Sc-doped, O-deficient tetragonal HfO2 (P42/nmc) with Sc on 6.25% of cation sites and compensating vacancies on 1.56% of O sites, zero stress, one Hf30Sc2O63 special quasirandom structure (SQS) / HSE06 on r2SCAN+rVV10 geometries (remark: not checked against measurements) / calculated band gap Eg (counting any defect levels): 5.82 eV
Hf0.5Zr0.5O2 in the orthorhombic Pbcn structure with 6.25% Ce substitution on the cation sublattice, lattice-matched to the polar phase's (001) plane under -2% biaxial strain, own minimum-energy orientation, cation disorder from a single Hf15Zr15Ce2O64 SQS / PBEsol (remark: not checked against measurements) / calculated band gap Eg (counting any defect levels): 2.25 eV
a 3-layer stack of WSe2 in AbA CaC AbA stacking, sites lettered from the bottom, anions in capitals / r2SCAN+rVV10 (remark: not checked against measurements) / calculated band gap Eg: 1.37 eV
polar Pca2₁ HfO2 containing Ca on 6.25% of cation sites together with compensating O-site vacancies on 3.12% of O sites, (111) film, equibiaxial strain 0%, one SQS realization, cell contents Hf30Ca2O62 / HSE06 on r2SCAN+rVV10 geometries (remark: not checked against measurements) / calculated band gap Eg (counting any defect levels): 5.16 eV
vacancy-compensated, anion-doped Pca2₁ HfO2 with N on 3.12% of anion sites and 1.56% of O sites empty, (111)-oriented layer strained -2% along both in-plane axes, Hf32O61N2 cell / r²SCAN (remark: not checked against measurements) / calculated band gap Eg (counting any defect levels): 3.92 eV
Ruddlesden–Popper (RP) compound Ba3Hf2O7, I4/mmm phase, (001) film, biaxial strain of 0% / DD-PBE0 on r2SCAN+rVV10 geometries (remark: not checked against measurements) / calculated band gap Eg: 5.66 eV
polar orthorhombic (Pca2_1) Hf0.5Zr0.5O2, Gd on 3.12% of cation sites, Sc on 3.12% of cation sites, compensating O vacancies on 1.56% of O sites, zero stress, one Hf15Zr15GdScO63 special quasirandom structure (SQS) / HSE06 on r2SCAN+rVV10 geometries (remark: not checked against measurements; 4f levels left out) / calculated band gap Eg (counting any defect levels): 4.83 eV
rutile TiO2 with 2 Sc for Ti and 1 O vacancy in 8 formula units, lowest arrangement found, (001) film at -2% biaxial strain, space group Imm2 / HSE06 on r2SCAN+rVV10 geometries (remark: not checked against measurements) / calculated band gap Eg: 3.98 eV